Compound, Space group, Case, Method, Remark, Result
"breaking of the Si-O bond in a cluster model of SiO2, Si(OH)2F-OSi(OH)3, on reaction with HF in the aqueous phase", -, "associative attack at 1 molar etchant, with 4 more water molecules included explicitly", r²SCAN-D4/SMD//B3LYP-D4, this method missed its lab check, "product-complex free energy at 25 °C, referenced to the free reactants 1.5 kJ/mol"
gas-phase reaction Hf(CH3O)(MeCp)2(CH3) + HOSiH2OSiH2OH → Hf(OSiH2OSiH2OH)(CH3O)(MeCp)(CH3) + MeCpH, -, path: direct proton transfer from the second OH; second reactant: a molecular model of a pair of neighbouring silanols; surface modeled: silica; MeCpH: 1-methylcyclopentadiene, ωB97M-V//ωB97X-D3(BJ), -, Eckart κ(T) for the highest transition state at T = 100 °C 2.7; Eckart κ(T) for the highest transition state at T = 200 °C 1.8; Eckart κ(T) for the highest transition state at T = 300 °C 1.5; Eckart κ(T) for the highest transition state at T = 400 °C 1.4
"SiH3Cl* → SiH2Cl* + H* on I-precovered, Si-terminated Mo3Si(110) (5.9 I/nm²)", -, slab area 1.35 × 10⁻¹⁴ cm² per cell, harmonic transition-state theory on r²SCAN+rVV10//rev-vdW-DF2, "the same calculation in rev-vdW-DF2 missed its lab check on clean surfaces' barriers; the layer rearranges into a higher form than its reference, and a lower one may exist; getting through the layer probably has a higher barrier", "log10(k1/s⁻¹), forward step, T = 200 °C 4.0; log10(k1/s⁻¹), forward step, T = 300 °C 5.2; log10(k1/s⁻¹), forward step, T = 400 °C 6.0; log10 of the reverse rate constant in s⁻¹ at 300 °C, per site at unit coverages 12.7; decadic logarithm of the reactive sticking coefficient at 300 °C in the absence of blocking by the layer -7.7"
"6-layer MoS2 stacked as AbA BcB CaC AbA BcB AbA (anion sites upper case, cation sites lower case)", -, "anion positions in capital letters, lowest atomic plane first", rev-vdW-DF2, not checked against measurements, "lattice constant a (taken from the isolated layer and kept fixed) 3.163 Å; out-of-plane potential difference (top minus bottom, in vacuum) -190.0 mV; vertical electric polarisation P_2D (upwards taken as positive) -1.682 pC/m"
monoclinic HfO2, -, "complex formed by the copper interstitial and an aluminum dopant on a hafnium site (Cu_i–Al_Hf), most stable geometry for each charge state", r²SCAN, not checked against measurements, "E(2+/+) - E_VBM 0.60 eV; pressure coefficient of the (+2/+1) transition level relative to the valence band maximum -3 meV/GPa; shift per unit pressure of the (+2/+1) trap depth measured from the conduction band edge, EC − ET 8 meV/GPa"
atomic O adsorbed on Ru(0001) precovered with 1.9 Me-amd per nm², -, "1.59 nm² cell, Me-amd: N,N'-dimethylacetamidinate", r²SCAN+rVV10//rev-vdW-DF2, the same calculation in rev-vdW-DF2 missed its lab check on clean surfaces, energy of formation from H2O(g) and H2(g) -0.70 eV
copper interstitial close to the amorphous Al2O3/amorphous InGaZn4O7 interface, -, "host a-Al2O3, depth from interface 1: 1.8 Å, bonded neighbors: 4 O at q = +3, 4 O at q = +1", r²SCAN, one site in one model; not converged with the cell's size; the same calculation in HSE06 missed its lab check, "spacing of the (q/q−1) and (q+1/q) charge transition levels, U_eff = ε(q/q−1) − ε(q+1/q), at q = +2 1.63 eV"
wurtzite AlN, P63mc, "Hf on Al's site next to a vacancy of N, in its lowest form at each charge", r²SCAN, not checked against measurements, "defect relaxation volume in charge state +1 at EF = E_VBM 5.4 Å³; V_rel (q = +1, EF = CBM) 12.2 Å³; dE_f/dε_∥ ((001) biaxial strain, tension positive, charge state +1, EF = E_VBM) -82 meV/%; strain derivative of the defect formation energy for uniaxial stress along [100] (tensile strain positive), charge state +1, EF at the VBM, minimum over defect orientations -72 meV/%; strain coefficient of the formation energy (tension positive) for uniaxial loading along [100] with free lateral relaxation, most positive over orientations, charge +1, Fermi level at EV -8 meV/%"
"WOCl4/WSi2(112) adsorption system (tetragonal phase, Si-terminated, 14.5 Si/nm² preadsorbed)", -, slab area 1.24 × 10⁻¹⁴ cm² per cell, RPBE//rev-vdW-DF2, the same calculation in rev-vdW-DF2 missed its lab check on clean surfaces; the surface itself rearranges; the layer rearranges into a lower form than its reference; the search may have missed a lower arrangement of the layer, "adsorption energy, with more negative values meaning stronger binding -0.20 eV"
V_N + 2H defect close to the interface of Si3N4 on the polar faces of GaN, -, "at a depth of 6.0 Å in GaN, measured from interface 2 between its N face (000-1) and Si3N4", r²SCAN, one site in one model; its depth differs with its charge; not checked against measurements, binding energy (positive if bound) relative to 2 separate atoms of interstitial H 4.9 Å into the GaN (Fermi level at the VBM of GaN) 0.43 eV; binding energy (positive if bound) relative to 2 separate atoms of interstitial H 4.9 Å into the GaN (Fermi level at mid-gap of GaN) 0.43 eV
GaN(0001) with co-adsorbed H on surrounding sites, -, "reaction NH3(g) + CH3* → NH2* + CH4(g) (exchange with a surface group; the molecule's H atom bonds to the surface group's C atom, and the rest of the molecule stays on the surface) at a surface Al atom next to Ga, 3/4 ML H, with an H-terminated Ga neighbour, 1.05 nm² supercell", rev-vdW-DF2//r²SCAN+rVV10, not checked against measurements, "adsorption energy before reaction (negative if bound) -1.77 eV; energy of the separated products relative to the separated reactants -1.06 eV; pre-desorption reaction energy, from separated reactants to adsorbed products -1.30 eV; desorption energy of the volatile product 0.23 eV"
InP (indium phosphide), F-43m, "substitutional As on the In site at the P-core 90° Shockley partial, Burgers vector 1/6⟨112⟩, line along ⟨110⟩, glide plane (111), core structure: glide set, with the double-period reconstruction, one defect per 16.7 Å of line", r²SCAN, -, "shortest interatomic distance from As in the bulk crystal (charge state +1) 2.47 Å; Löwdin charge of As in the bulk, charge state +1 0.35 e; m_Hirshfeld(As) in the bulk, q = +1 0.09 Bohr magnetons"
the reaction ZrCp2Cl2* + AlH3* → ZrCp2Cl* + AlH3Cl* on Al-terminated D023-ZrAl3(110), -, -, r²SCAN+rVV10//rev-vdW-DF2, the same calculation in rev-vdW-DF2 missed its lab check, energy barrier measured from the isolated adsorbed reactants 0.60 eV
bare (010)-oriented β-Ga2O3 surface, -, "N atom (in NH2; bonded to 2 H, and to 2 Ga of the surface) of the adsorbed product of the step NH3 → NH2* + H* (NH3 dissociates at a bond to H), θ = 0.73 nm⁻²", r²SCAN on r²SCAN+rVV10 geometries, "the surface is metastable, as it has a lower form; the product may have lower forms", "ground-state QTAIM charge of N -1.35 e; Bader charge on core-ionised N, counting the hole's positive charge -1.26 e; gain in QTAIM electron population of the adsorbate due to the core hole (exaggerates the charge transfer) 0.41"
α-Ga2O3 (R-3c) with a 3.12% Si fraction on the Ga sublattice (1.3×10²¹ cm⁻³), -, "periodically repeated neutral dopants, lattice constants fixed at the undoped r2SCAN values, no SOC", r²SCAN, the same calculation in HSE06 missed its lab check, computed change in the gap between the host-like VBM and CBM on doping -0.060 eV
surface reaction Ni(PF3)4_ads → Ni(PF3)3_ads + PF3_ads at the Al/Ni-terminated (110) surface of NiAl, -, -, harmonic transition-state theory on RPBE//rev-vdW-DF2, -, log10 of the reactive sticking probability at 300 °C -18.1
amorphous In-Ga-Zn oxide (In:Ga:Zn = 5:1:6), -, "O atom (neighbours In at 2.12 Å (which has 5 O), In at 2.15 Å (6 O), In at 2.21 Å (3 O); 3.06 Å from the defect) at an O vacancy with one H 2.1 Å away (charge -1; as H on metal; the missing O was bonded to 2 In and 2 Zn; the metals nearest to the vacant site are In at 1.4 Å, Zn at 2.2 Å, Zn at 2.6 Å, Zn at 2.7 Å and In at 2.7 Å)", r²SCAN, "such values missed their lab check; a learned potential made the glass; the structure isn't a minimum in HSE06; it may ionize in a larger cell; metals trap two of the electrons, and in HSE06 such forms are almost never as stable as charge +1", ¹⁷O QCC (C_Q) 4.43 MHz; electric field gradient asymmetry parameter 0.44
gaseous SnH3(OH), -, name: trihydrido(hydroxo)tin, binary-encounter-Bethe (BEB) theory on G0W0 levels//ωB97X-D3(BJ), this method missed its lab check, maximum total electron-impact ionization cross section 7.04 Å²
Ti_ad on free-standing ML 2H-WSe2 at 4% tensile biaxial strain, -, -, HSE, depends on the cell's size; the same atoms are lower as another defect; not checked against measurements, binding energy of the free neutral atom to the sheet (positive if bound) 1.50 eV
the reaction SiH3CH3* → CH3* + SiH3* on Ni/Si-terminated NiSi(111) precovered with 1.9 acac per nm², -, "1.54 nm² cell, acac: acetylacetonate", RPBE//rev-vdW-DF2, "only an estimate, as no saddle converged", reverse barrier referenced to the products adsorbed separately 2.49 eV; saddle-point energy with respect to the gaseous reactant 2.01 eV
NO adsorbed on the Si-terminated HfSi(210) surface (b < c < a), -, -, RPBE//rev-vdW-DF2, the same calculation in rev-vdW-DF2 missed its lab check on binding energies, harmonic Gibbs free energy of adsorption at 10 Pa and 200 °C -1.25 eV; harmonic Gibbs free energy of adsorption at 10 Pa and 300 °C -0.99 eV; harmonic Gibbs free energy of adsorption at 10 Pa and 400 °C -0.73 eV
reaction Hf(N(CH3)2)3(Cp)* → Hf(cyclo[CCHCHCHCH])(N(CH3)2)3* + H* on Hf/N-terminated HfN(100), -, -, optB88-vdW//rev-vdW-DF2, "this method puts whole depositions too far uphill; an adsorbate's ring lies on the surface, and has nearly left its metal", ΔEr (each adsorbed species calculated separately) -1.40 eV
additional indium atom in the amorphous Y2O3 matrix, -, "total charge +1, sample mean over the set of cells", HSE06 on r²SCAN geometries, not checked against measurements; a learned potential made the glass, migration barrier over 10 Å from the lowest-energy site 3.86 eV
anatase (O2Ti), -, "cobalt dopant on a titanium site (Co_Ti), charge +2, spin 3/2, about C1 symmetry, nucleus: O with 3 Ti at 1.91 to 2.00 Å, 4.19 Å from the atom with the most spin", PBEsol on HSE06 geometries, "a lower, rearranged state exists; another electronic state than HSE06's", isotropic part of the ¹⁷O hyperfine tensor -1.39 MHz; ¹⁷O anisotropic hfi parameter (A∥ − a)/2 -2.06 MHz; e²qQ/h for ¹⁷O -0.89 MHz; spin density integrated over the atom's Voronoi cell 0.038 electrons